HCHO adsorbed on Si-terminated IrSi(011) (axes b < a < c) by detailed balance with unit sticking on RPBE//rev-vdW-DF2 (remark: the same calculation in rev-vdW-DF2 missed its lab check on binding energies) → log10 of the desorption rate constant in s⁻¹ (200 °C) 5.8, log10 of the desorption rate constant in s⁻¹ (300 °C) 7.8, log10 of the desorption rate constant in s⁻¹ (400 °C) 9.2
amorphous In-Zn-O with In:Zn = 2:1, O atom (bonded to 3 In and 1 Zn; 3.28 Å from the defect) at an O vacancy (charge 0; the missing O was bonded to 3 In and 1 Zn; nearest metals In at 1.7 Å, Zn at 1.8 Å, In at 2.2 Å, In at 3.0 Å and In at 3.3 Å) by r²SCAN (remark: such values missed their lab check; a learned potential made the glass; it may ionize in a larger cell) → quadrupole coupling C_Q of ¹⁷O -2.60 MHz, field-gradient asymmetry η 0.61
Σ21 (4-21)[11-2] symmetric tilt grain boundary in diamond-cubic Si by r²SCAN → radius of the largest interstitial hole, to the nearest nucleus 2.76 Å
c-indium sesquioxide, H<sub>i</sub>–V<sub>In</sub> center, charge -2, C1 symmetry, local vibrational mode: the 3rd highest of 3, a bend or wag of H across its bond to O by r²SCAN → isotope shift of the harmonic wavenumber (¹⁸O in place of ¹⁶O at an O 0.99 Å from the defect's H) -4.6 cm-1